Computed values

Calculations on AuIn2Ir11Sc2 (I4/mmm) with PET-OMat-S (machine-learned potential) yield a single-crystal elastic constant C44 of 133.8 GPa, a Voigt-Reuss-Hill Poisson ratio ν_VRH of 0.308, a longitudinal sound speed in the polycrystalline material of 4.475 km s⁻¹, a transverse wave speed cT in a polycrystalline solid of 2.357 km s⁻¹ and a Debye temperature from elastic constants of 312.8 K.

Calculations on GaMnNi6 (P-6m2) with PET-OMat-S (machine-learned potential) yield a single-crystal elastic constant C44 of 55.24 GPa, a Voigt-Reuss-Hill Poisson ratio ν_VRH of 0.315, a longitudinal sound speed in the polycrystalline material of 5.422 km s⁻¹, a transverse wave speed cT in a polycrystalline solid of 2.817 km s⁻¹ and a Debye temperature from elastic constants of 417.7 K.

Calculations on Bi2Te2ICl (P3m1) with PET-MAD-S 1.6+D3(BJ) (machine-learned potential) yield a single-crystal elastic constant C44 of 10.95 GPa and a Voigt-Reuss-Hill Poisson ratio ν_VRH of 0.273.

Calculations on GeHfY (I4/mmm) with PET-MAD-S 1.6 (machine-learned potential) yield a single-crystal elastic constant C44 of 57.68 GPa, a Voigt-Reuss-Hill Poisson ratio ν_VRH of 0.240, a longitudinal sound speed in the polycrystalline material of 4.217 km s⁻¹, a transverse wave speed cT in a polycrystalline solid of 2.467 km s⁻¹ and a Debye temperature from elastic constants of 286.4 K.

With MACE-MPA-0 (machine-learned potential), we obtain for GaIr8 (I4/mmm) a single-crystal elastic constant C44 of 184.5 GPa, a Voigt-Reuss-Hill Poisson ratio ν_VRH of 0.313, a longitudinal sound speed in the polycrystalline material of 5.303 km s⁻¹, a transverse wave speed cT in a polycrystalline solid of 2.766 km s⁻¹ and a Debye temperature from elastic constants of 378.4 K.

Calculations on ILaNiO6 (P312) with CHGNet 0.3.0 (machine-learned potential) yield a single-crystal elastic constant C44 of 34.84 GPa, a Voigt-Reuss-Hill Poisson ratio ν_VRH of 0.375, a longitudinal sound speed in the polycrystalline material of 5.152 km s⁻¹, a transverse wave speed cT in a polycrystalline solid of 2.301 km s⁻¹ and a Debye temperature from elastic constants of 322.2 K.

Calculations on CrPd2Ag (P4/mmm) with PET-OMat-S (machine-learned potential) yield a single-crystal elastic constant C44 of 89.06 GPa, a Voigt-Reuss-Hill Poisson ratio ν_VRH of 0.305, a longitudinal sound speed in the polycrystalline material of 4.495 km s⁻¹, a transverse wave speed cT in a polycrystalline solid of 2.381 km s⁻¹ and a Debye temperature from elastic constants of 316.9 K.

Calculations on LiPtRhSc (F-43m) (at the lattice parameters of MgScRhPt) with DFT-HSE06 yield a single-crystal elastic constant C44 of 47.09 GPa, a Voigt-Reuss-Hill Poisson ratio ν_VRH of 0.321, a longitudinal sound speed in the polycrystalline material of 4.008 km s⁻¹, a transverse wave speed cT in a polycrystalline solid of 2.060 km s⁻¹ and a Debye temperature from elastic constants of 272.8 K.

With DFT-r2SCAN, we obtain for Ga3InP3Sb (P3m1) a single-crystal elastic constant C44 of 33.75 GPa, a Voigt-Reuss-Hill Poisson ratio ν_VRH of 0.259, a HV (empirical estimate) of 6.059 GPa, a longitudinal sound speed in the polycrystalline material of 5.109 km s⁻¹, a transverse wave speed cT in a polycrystalline solid of 2.914 km s⁻¹ and a Debye temperature from elastic constants of 335.9 K.

With PET-OMat-S (machine-learned potential), we obtain for C2Ge6Si7Sn (R3m) a single-crystal elastic constant C44 of 48.09 GPa, a Voigt-Reuss-Hill Poisson ratio ν_VRH of 0.235, a HV (empirical estimate) of 7.766 GPa, a longitudinal sound speed in the polycrystalline material of 6.025 km s⁻¹, a transverse wave speed cT in a polycrystalline solid of 3.547 km s⁻¹ and a Debye temperature from elastic constants of 433.5 K.

Calculations on Ag2Mg2Sb4Sr3 (P-3m1) with PET-MAD-S 1.6 (machine-learned potential) yield a single-crystal elastic constant C44 of 26.55 GPa, a Voigt-Reuss-Hill Poisson ratio ν_VRH of 0.226, a longitudinal sound speed in the polycrystalline material of 3.886 km s⁻¹, a transverse wave speed cT in a polycrystalline solid of 2.313 km s⁻¹ and a Debye temperature from elastic constants of 246.9 K.

Calculations on Co2Ge3Ni5Si (P3m1) with MACE-MPA-0 (machine-learned potential) yield a single-crystal elastic constant C44 of 24.51 GPa, a Voigt-Reuss-Hill Poisson ratio ν_VRH of 0.387, a longitudinal sound speed in the polycrystalline material of 5.168 km s⁻¹, a transverse wave speed cT in a polycrystalline solid of 2.223 km s⁻¹ and a Debye temperature from elastic constants of 323.8 K.

With PET-MAD-S 1.6+D3(BJ) (machine-learned potential), we obtain for CaH4K2 (I4/mmm) a single-crystal elastic constant C44 of 14.73 GPa, a Voigt-Reuss-Hill Poisson ratio ν_VRH of 0.175, a longitudinal sound speed in the polycrystalline material of 5.321 km s⁻¹, a transverse wave speed cT in a polycrystalline solid of 3.341 km s⁻¹ and a Debye temperature from elastic constants of 409.4 K.

Calculations on AlCaCu2 (R-3m) (at the lattice parameters of BaCu2Al) with SevenNet-l3i5 (machine-learned potential) yield a single-crystal elastic constant C44 of 5.09 GPa and a Voigt-Reuss-Hill Poisson ratio ν_VRH of 0.264.

With DFT-r2SCAN, we obtain for CoMoTaTi (F-43m) a single-crystal elastic constant C44 of 81.89 GPa, a Voigt-Reuss-Hill Poisson ratio ν_VRH of 0.295, a longitudinal sound speed in the polycrystalline material of 5.670 km s⁻¹, a transverse wave speed cT in a polycrystalline solid of 3.058 km s⁻¹ and a Debye temperature from elastic constants of 414.2 K.

Calculations on Cd3Hg3S4Te2 (P3m1) with Stillinger-Weber (force field) yield a single-crystal elastic constant C44 of 22.87 GPa, a Voigt-Reuss-Hill Poisson ratio ν_VRH of 0.307, a longitudinal sound speed in the polycrystalline material of 3.587 km s⁻¹, a transverse wave speed cT in a polycrystalline solid of 1.891 km s⁻¹ and a Debye temperature from elastic constants of 208.5 K.